First-principles data

crystal	space group	system	method	remark	⁷⁵As isotropic hyperfine coupling constant a<sub>iso</sub> [MHz]	⁷⁵As anisotropic hyperfine constant b (A∥ = a + 2b) [MHz]
zinc-blende GaAs	F-43m	Se on As's site next to a vacancy of Ga, charge 0, spin 1, about Cs symmetry, nucleus: As with 3 Ga at 2.44 to 2.47 Å, 3.63 Å from the atom with the most spin	PBEsol on HSE06 geometries	the ground state is unsure; the isotropic part lacks core polarization; in a test radical the isotropic part was over 25% off the all-electron value	121	17.7